Simulation summary

We ran r2SCAN+rVV10 on the NbOI2-type NbOCl2 monolayer (lowest form kept from a search in a 1×1 cell, on the polar form's lattice, space group P2/m) (remark: not checked against measurements; only roughly relaxed, and may have returned to the polar or another known form) and found that its total energy with respect to the polar structure is 10.00 meV per 8-atom cell, its magnitude of the electrostatic potential step across it is 0.000 V and its geometric thickness (between the outermost planes of atomic centers) is 3.91 angstrom.
We ran PBEsol on the NbOI2-type NbOBr2 monolayer (at +1% biaxial strain, in a form with the cell's two metals shifted opposite ways, on the polar form's lattice) (remark: not checked against measurements) and found that its total energy with respect to the polar structure is 8.69 meV per 8-atom cell.